First-principles data

| crystal | symmetry | theory | result |
|---|---|---|---|
| Ca2CuAl4Ge2 | #139 | r²SCAN | imaginary part of the interband dielectric function at 0.5 eV 13; imaginary part of the interband dielectric function at 0.75 eV 9.0; imaginary part of the interband dielectric function at 1 eV 13; imaginary part of the interband dielectric function at 1.25 eV 16; imaginary part of the interband dielectric function at 1.5 eV 12; imaginary part of the interband dielectric function at 2 eV 19 |
| C20H13Cl2N3 | P-1 | r2SCAN+rVV10 | number of electrons in occupied 3p states per Cl atom 5.1; mean energy of the filled chlorine 3p states measured from the valence band edge -3.39 eV |
| LaYFe2Si4 | #6 | r²SCAN | elastic tensor component C11 204 GPa; elastic tensor component C12 68.2 GPa; elastic tensor component C13 40.8 GPa; elastic tensor component C22 178 GPa; elastic tensor component C23 58.9 GPa; elastic tensor component C33 165 GPa |
| CaVSeO6 | P-31c | r²SCAN | volume per atom 11.8 Å³ per atom |
| Th2B2C3 | Pnnm | r²SCAN | centre of gravity of the occupied C 2p states with respect to the Fermi energy -3.29 eV |
| Zn2Ge3O8 | #212 | HSE | calculated energy band gap 4.58 eV |
| K3CeF7 | #8 | r2SCAN shifted to the HSE06 gap | lowest photon energy with direct absorption coefficient α_dir ≥ 1 μm⁻¹ 5.19 eV; calculated E_onset − Eg 0.02 eV; lowest photon energy with direct absorption coefficient α_dir ≥ 10 μm⁻¹ 5.34 eV; 589 nm absorption coefficient due to k-conserving transitions 0.00 per μm; limiting efficiency of a 0.5-micrometre-thick solar cell based on the direct absorption spectrum 0.0 % |
| Rb4InNp3S8 | R-3m | r2SCAN+rVV10 | saturation magnetization 0.31 T; spin polarization of the density of states at the Fermi level 82 % |
| Ca2MnRh4Sb3 | #115 | r²SCAN | magnitude of the Mn spin magnetic moment with spin-orbit coupling 3.91 μB |
| Mg2Ag2Au3 | C2/m | r²SCAN | Ag 4d contribution to N(EF) in states per eV per Ag atom 0.035; Au 5d contribution to N(EF) in states per eV per Au atom 0.051 |
| C16H16CoN2O4 | P-1 | HSE | calculated energy band gap 2.91 eV |
| MgRhCu4 | #216 | r²SCAN | ε1 at 633 nm -10; imaginary part of the dielectric constant at a wavelength of 633 nm 31 |
| Sc2ZrGa4 | I4/mmm | r²SCAN | bare Drude plasma energy 4.49 eV; minimum unscreened plasma energy over polarizations 4.27 eV; position of the lowest plasmon resonance 14.55 eV; solar absorptance of an opaque sample 49 %; visible light transmission (VLT) through a 10 nm film 29 %; width of the hyperbolic frequency range 0.00 eV |
| Ti4Co | #87 | r²SCAN | magnetic moment at the Ti site 0.18 μB; magnetic moment at the Co site -1.23 μB |
| ZnNiAu2O6 | #15 | r2SCAN+U | net spin moment 0.00 μB/atom |
| Rh4Ge3Sb | #6 | r²SCAN | N(EF) including spin-orbit coupling 0.30 per eV per atom |